Q: What does r2SCAN+rVV10 give for RbAg2AsSe4 [I222]?
A: The number of 4p electrons per rubidium atom in filled states is 6.0, the occupied Rb 4p band center relative to the valence band maximum is -11.17 eV, the number of 4d electrons per silver atom in filled states is 9.8, the occupied Ag 4d band center relative to the valence band maximum is -4.18 eV, the number of 4s electrons per arsenic atom in filled states is 1.5 and the occupied As 4s band center relative to the valence band maximum is -13.43 eV.

Task: estimate the r2SCAN meta-GGA result for SnMg2GeP4 [I-4, No. 82].
Answer: number of 5s electrons per tin atom in filled states 1.2, occupied Sn 5s band center relative to the valence band maximum -7.94 eV, number of 5p electrons per tin atom in filled states 2.2, number of 4s electrons per germanium atom in filled states 1.2, occupied Ge 4s band center relative to the valence band maximum -9.61 eV and number of 4p electrons per germanium atom in filled states 2.4

Task: estimate the r2SCAN meta-GGA result for ZnAuBa [P6_3/mmc, No. 194].
Answer: number of 5p electrons per barium atom in filled states 6.0, occupied Ba 5p band center relative to the Fermi level -14.00 eV, number of 5d electrons per gold atom in filled states 9.8, occupied Au 5d band center relative to the Fermi level -4.68 eV, number of 3d electrons per zinc atom in filled states 10 and occupied Zn 3d band center relative to the Fermi level -7.57 eV

Q: What does r2SCAN+rVV10 give for C11H21NO4 [P2_1, No. 4]?
A: The number of 2p electrons per nitrogen atom in filled states is 3.4 and the occupied N 2p band center relative to the valence band maximum is -4.56 eV.

Q: What does r2SCAN meta-GGA give for In2ZnRh4Ni [P4/mmm, No. 123]?
A: The number of 3d electrons per nickel atom in filled states is 8.6, the occupied Ni 3d band center relative to the Fermi level is -2.37 eV, the number of 4d electrons per rhodium atom in filled states is 8.5, the occupied Rh 4d band center relative to the Fermi level is -2.34 eV, the number of 3d electrons per zinc atom in filled states is 10 and the occupied Zn 3d band center relative to the Fermi level is -7.10 eV.

Task: estimate the r2SCAN meta-GGA result for In6YSr [P4/mmm, No. 123].
Answer: number of 4d electrons per yttrium atom in filled states 2.3, occupied Y 4d band center relative to the Fermi level -2.14 eV, number of 5s electrons per indium atom in filled states 1.2, occupied In 5s band center relative to the Fermi level -5.20 eV, number of 5p electrons per indium atom in filled states 2.0 and occupied In 5p band center relative to the Fermi level -2.71 eV

Q: What does r2SCAN+rVV10 give for GaRb3S3 [C2/m, No. 12]?
A: The number of 4p electrons per rubidium atom in filled states is 6.0, the occupied Rb 4p band center relative to the valence band maximum is -10.21 eV, the number of 4s electrons per gallium atom in filled states is 1.0, the occupied Ga 4s band center relative to the valence band maximum is -6.75 eV, the number of 4p electrons per gallium atom in filled states is 1.8 and the number of 3p electrons per sulfur atom in filled states is 5.0.

Task: estimate the r2SCAN meta-GGA result for Y13Gd3O24 [P1, No. 1].
Answer: number of 5d electrons per gadolinium atom in filled states 1.2, occupied Gd 5d band center relative to the valence band maximum -2.00 eV, number of 4f electrons per gadolinium atom in filled states 7.1, occupied Gd 4f band center relative to the valence band maximum -1.73 eV, number of 4d electrons per yttrium atom in filled states 1.2 and occupied Y 4d band center relative to the valence band maximum -1.99 eV

Task: estimate the r2SCAN+rVV10 result for ScLa3Te4 [Cmmm, No. 65].
Answer: number of 5d electrons per lanthanum atom in filled states 2.3, number of 4f electrons per lanthanum atom in filled states 0.2, occupied La 4f band center relative to the Fermi level -1.96 eV, number of 3d electrons per scandium atom in filled states 1.9, occupied Sc 3d band center relative to the Fermi level -2.46 eV and number of 5s electrons per tellurium atom in filled states 1.6

Task: estimate the r2SCAN meta-GGA result for NbW3Mo8 [Cmmm].
Answer: number of 4d electrons per niobium atom in filled states 4.1, occupied Nb 4d band center relative to the Fermi level -2.64 eV, number of 5d electrons per tungsten atom in filled states 4.9, occupied W 5d band center relative to the Fermi level -3.12 eV, number of 4d electrons per molybdenum atom in filled states 5.2 and occupied Mo 4d band center relative to the Fermi level -2.87 eV

Q: What does r2SCAN meta-GGA give for Gd2UN4 [Pbam]?
A: The number of 5d electrons per gadolinium atom in filled states is 1.5, the occupied Gd 5d band center relative to the valence band maximum is -2.50 eV, the number of 4f electrons per gadolinium atom in filled states is 7.1, the occupied Gd 4f band center relative to the valence band maximum is -3.69 eV, the number of 6d electrons per uranium atom in filled states is 1.9 and the occupied U 6d band center relative to the valence band maximum is -3.08 eV.

Task: estimate the r2SCAN meta-GGA result for BiNa2RbF6 [R3, No. 146].
Answer: number of 2p electrons per fluorine atom in filled states 5.7 and occupied F 2p band center relative to the valence band maximum -2.06 eV

Q: What does r2SCAN meta-GGA give for laurionite-type barium hydroxide chloride?
A: The number of 5p electrons per barium atom in filled states is 5.9, the occupied Ba 5p band center relative to the valence band maximum is -10.21 eV, the number of 2p electrons per oxygen atom in filled states is 5.3, the occupied O 2p band center relative to the valence band maximum is -1.37 eV, the number of 1s electrons per hydrogen atom in filled states is 0.3 and the occupied H 1s band center relative to the valence band maximum is -4.30 eV.

Q: What does r2SCAN meta-GGA give for CmCl3 [P6_3/m, No. 176]?
A: The per-atom curium 6d orbital population (occupied states) is 1.6, the per-atom curium 5f orbital population (occupied states) is 7.1, the ε_5f − E_VBM (Cm, occupied states) is -1.46 eV, the number of 3p electrons per chlorine atom in filled states is 5.4 and the occupied Cl 3p band center relative to the valence band maximum is -1.59 eV.

Q: What does r2SCAN meta-GGA give for IrCa4O6 [R-3c, No. 167]?
A: The number of 5d electrons per iridium atom in filled states is 6.8, the occupied Ir 5d band center relative to the Fermi level is -3.85 eV, the number of 2p electrons per oxygen atom in filled states is 5.2 and the occupied O 2p band center relative to the Fermi level is -3.67 eV.

Task: estimate the r2SCAN+rVV10 result for Au2KCs3Sb2 [Pm, No. 6].
Answer: number of 5p electrons per cesium atom in filled states 6.0, occupied Cs 5p band center relative to the valence band maximum -9.77 eV, number of 3p electrons per potassium atom in filled states 6.0, occupied K 3p band center relative to the valence band maximum -15.13 eV, number of 5d electrons per gold atom in filled states 9.8 and occupied Au 5d band center relative to the valence band maximum -3.78 eV